Simulation summary

Compound	Space group	Theory	Remark	Computed energy band gap [eV]
YMn3Zn9	C2/m, monoclinic	HISS	not the ground state	0.00